We ran DFT-r2SCAN on Sc<sub>2</sub>In<sub>3</sub>AlN<sub>6</sub> in Amm2, #38 and found that its volume is 11.7 A^3/atom.
We ran DFT-PBE on Cd<sub>3</sub>CTe in Pmmm, #47 (4 GPa) and found that its volume is 22.1 A^3/atom.
When Hf<sub>2</sub>ZrTiN<sub>4</sub> in P2/m, #10 (-1% isotropic strain within the (001) plane) is calculated with PET-OMat-S (machine-learned potential), the volume is 11.2 A^3/atom.
We ran DFT-PBEsol on CrNb3S6 in P6322 (+1% biaxial strain in the (10-10) plane) and found that its volume is 17.0 A^3/atom.